Task: estimate the r²SCAN+rVV10 result for the ligand transfer F* + AlCl(CH3)2 → Cl* + AlF(CH3)2, which hands Cl to a top Al atom (originally bonded to 3 O and 3 F; already with 1 Cl in place of as many F) on fluorinated alpha-Al2O3(0001), 15.3 F/nm² (surface unit cell of 1.37 nm²) (remark: not checked against measurements; a surface atom is also pulled from its site; the product has a lower form).
Answer: overall reaction energy, separated reactants to separated products 2.17 eV and desorption energy of the product molecule 1.63 eV

Q: What does CCSD(T)//ωB97X-D3(BJ) give for the reaction CF2BrCF2Br(g) → CF2BrCFBr(g) + F(g) (parent molecule: 1,2-dibromotetrafluoroethane) (remark: not checked against measurements)?
A: The bond cleavage energy at 0 K is 4.89 eV.

Q: What does rev-vdW-DF2 give for WCl3 on tetragonal WSi2(112) with Si termination?
A: The vibrational zero-point energy change accompanying adsorption is 0.02 eV, the adsorbate net charge from Bader charge analysis is -1.37 e, the ΔWF on adsorption, 1.24 nm² per adsorbate is 0.57 eV and the largest harmonic frequency of the adsorbed species is 297 cm⁻¹.

Q: What does r2SCAN meta-GGA give for an O vacancy holding one H in amorphous Ga-Zn oxide (Ga:Zn = 1:1) (charge 0, with H bonded to Ga at 1.61 Å, Zn at 1.68 Å, and 2.57 Å from the nearest O) (remark: a learned potential made the glass)?
A: The Q_B(H) is -0.43 e.

Task: estimate the r²SCAN on r²SCAN+rVV10 geometries result for a Mo atom (in ClMoO2; bonded to 2 O and Cl, and to Ge of the surface) of the adsorbed product of the step Ge-H* + MoO2Cl2 → Ge-MoO2Cl* + HCl on Ge(100)-(2×1), with one H on each dimer atom (coverage 0.78 per nm²) (remark: the product may have lower forms; less sure, as electrons probably drifted into a level that the hole pulls down).
Answer: Bader atomic charge q(Mo) in the core-hole final state, hole charge counted 1.68 e and Bader electrons gained by the adsorbate upon core-hole creation (overestimates the charge transfer) 0.87

Q: What does ωB97X-D3(BJ) give for the transition state of the gas-phase protolysis Ir(acac)3 + HCl → Ir(acac)2Cl + Hacac (singlet path; Hacac: acetylacetone (enol), acac: acetylacetonate)?
A: The modulus of the imaginary frequency ω‡ is 174 cm⁻¹ and the Σq_Hirshfeld (atoms of reactant 1) is 0.32 e.

Task: estimate the r2SCAN meta-GGA result for Pt2In3 (P-3m1) (r2SCAN structure).
Answer: resistivity–mean free path product for transport along a, constant-λ approximation 15.7 ×10⁻¹⁶ Ω m², ρ₀λ product along c (constant mean free path approximation) 28.6 ×10⁻¹⁶ Ω m² and resistivity scaling figure of merit ρλ (constant-λ approximation, from orientation-averaged σ) 18.5 ×10⁻¹⁶ Ω m²

Q: What does PBEsol on rescaled r²SCAN geometries give for a free-standing 0.65 nm diameter [100] nanowire of Nb (Im-3m) (6 atoms per repeat, 300 K, current along the wire) (remark: not checked against measurements; functionals differ widely on its moments; its moments gain little, and may vanish with more k-points)?
A: The ballistic conductance at E − E_F = -0.2 eV is 7.69 G₀, the ballistic conductance at E − E_F = -0.1 eV is 7.40 G₀, the ballistic conductance at E − E_F = +0.1 eV is 6.37 G₀ and the ballistic conductance at E − E_F = +0.2 eV is 8.40 G₀.

Task: estimate the PBEsol on r²SCAN+rVV10 geometries result for a BaTiO3(001) thin-film capacitor (polar tetragonal P4mm phase) with TiC(001) electrodes at zero bias (short circuit) (16 cation planes thick, ending in TiO2 below and BaO above, rock-salt TiC strained to fit the film, abrupt single-domain model, at the bottom electrode) (remark: the same calculation in r2SCAN+rVV10 missed its lab check; the electrode is strained by up to 8.2%; a band edge may be pinned at the Fermi level; sensitive to the k-mesh; carriers spilled into the film in r2SCAN+rVV10, so barriers and fields reflect a pinned band edge, not the interface; includes any change in the interface's bonding).
Answer: change in electron barrier height on polarisation reversal (pointing away from the electrode minus towards it) 0.80 eV

Task: estimate the HSE06 (partly with r²SCAN force constants) + T-matrix and Boltzmann transport result for substitutional copper on the carbon site (Cu(C)) in zinc blende silicon carbide (q = +3, Cu relaxed into a vacancy–Cu_i-like complex, phonon–electron scattering omitted, n_def = 1 × 10^20 cm^-3) (remark: the same calculation in r2SCAN missed its lab check on dopants that give free carriers; the defect's scattering is probably a little low; may not be converged in the phonon mesh; from a small supercell, whose images affect the defect strongly).
Answer: lattice contribution to thermal conductivity at 300 K including boundary scattering with L_b = 20 nm 27.3 W/m·K, lattice contribution to thermal conductivity at 300 K including boundary scattering with L_b = 100 nm 52.2 W/m·K and lattice contribution to thermal conductivity at 300 K including boundary scattering with L_b = 1000 nm 77.4 W/m·K

Q: What does ωB97X-D3(BJ) give for gaseous Si(NMe2)(OH) (name: (dimethylamido)(hydroxo)silicon)?
A: The d(Si–N) is 1.707 Å, the d(Si–O) is 1.673 Å and the ∠N–Si–O is 100 deg.

Task: estimate the B2GP-PLYP-D3(BJ)//ωB97X-D3(BJ) result for the gas-phase dissociative ionization e⁻ + MoOCl(OEt) → MoO(OEt)⁺ + Cl + 2 e⁻ (remark: not checked against measurements).
Answer: thermodynamic threshold energy at 0 K 11.83 eV

Q: What does ωB97M(2)//PBE0-D3(BJ) give for the gas-phase reaction InH2(NEtMe) → InH3 + MeN=CHMe (remark: not checked against measurements)?
A: The molar enthalpy of reaction, Δ_rH_m, at 298 K is 96.4 kJ/mol.

Task: estimate the r²SCAN+rVV10//PBE0-D3(BJ) result for the gas-phase reaction Ni(Me-amd)2 → Ni(Me-amd)(CH3) + CH3NCNCH3 (Me-amd: N,N'-dimethylacetamidinate) (remark: not checked against measurements; a ground state's spin is unsure).
Answer: 298 K enthalpy of reaction 244.1 kJ/mol

Q: What does CCSD(T)//ωB97X-D3(BJ) give for the gas-phase dissociative ionization e⁻ + AlMe2(OEt) → AlMe2 + OEt⁺ (rearranged) + 2 e⁻ (remark: not checked against measurements)?
A: The thermodynamic threshold energy at 0 K is 11.40 eV.

Q: What does r²SCAN + T-matrix and Boltzmann transport give for W on B's site in zinc-blende BP (F-43m) (charge +1, 2 unpaired electrons, no free-carrier scattering, 1e20 defects/cm³) (remark: this method missed its lab check on dopants that give free carriers; leaves out scattering by the defect's spin or reorientation)?
A: The κ_ph at T = 200 K is 140 W/m·K, the κ_ph at T = 400 K is 89.1 W/m·K and the κ_ph at T = 600 K is 70.0 W/m·K.